1. Br on one N site 0.8 Å below the N-terminated ε-TaN(10$\bar{1}$1) surface, Br relaxes off the site: BEEF-vdW on rescaled rev-vdW-DF2 geometries (remark: the same calculation in rev-vdW-DF2 missed its lab check on pure metals; metastable, as the impurity lies lower away from the site) substitution energy (Br taken from gaseous HBr minus ½ H2, N returned to gaseous NH3 minus 3/2 H2) -0.34 eV, segregation energy (from the like site 4.8 Å deep, negative if this site is favored) -7.98 eV